crystal & space group & system & method & remark & result \\
\hline
LuNiAl & P-62m & r2SCAN structure & PBEsol + Boltzmann transport with a constant mean free path & not checked against measurements & three-axis average of the transverse orbital MR at a field-mean free path product of 100 T nm 2.5 %; three-axis average of the transverse orbital MR at a field-mean free path product of 1000 T nm 55 %; longitudinal orbital magnetoresistance Δρ/ρ at Bℓ = 100 T nm, averaged over three axes 1.4 %; longitudinal orbital magnetoresistance Δρ/ρ at Bℓ = 1000 T nm, averaged over three axes 25 % \\
GaN in the flat-layer P6_3/mmc-type hexagonal structure (planarity imposed), 33.3% of cation sites occupied by Y & - & in-plane cell vectors of the wurtzite phase's (0001) plane scaled by 0% biaxial strain, one special quasi-random Ga$_{32}$Y$_{16}$N$_{48}$ cell & DFT (LDA) & not checked against measurements & lattice parameter a 3.367 Å; lattice constant c 5.085 Å \\
capacitor at V = 0 (film: wurtzite Al$_{0.67}$Sc$_{0.33}$N (0001), both electrodes: IrAl (001) with Ir termination) & - & 8 cation layers, cation-ordered alloy with the minority species in zigzag chains, CsCl-structured IrAl strained into lattice match with the film, sharp-interface monodomain model & PBEsol on r2SCAN+rVV10 geometries & the same calculation in HSE06 missed its lab check; the electrode is strained by up to 5.7% & n-type Schottky barrier with polarisation pointing away from the interface 1.42 eV; electron barrier height for polarization directed toward the interface 1.02 eV; hole SBH at the interface on the tail side of the polarization vector 1.27 eV; hole barrier height for polarization directed toward the interface 1.68 eV \\
the reaction HF* → F* + H* on Rh(111) precovered with 11.9 O per nm² & - & 1.01 nm² cell & RPBE//rev-vdW-DF2 & not checked against measurements & reaction energy with each species adsorbed separately 0.85 eV \\